First-principles data

Within r2SCAN+rVV10 with HSE06 band edges, Fm-3m Cs2TeBr6(111) on P63/mmc MoTe2(0001) is found to have a band offset VBM(Cs2TeBr6) − VBM(MoTe2) of -1.17 eV and a band offset CBM(Cs2TeBr6) − CBM(MoTe2) of 0.06 eV.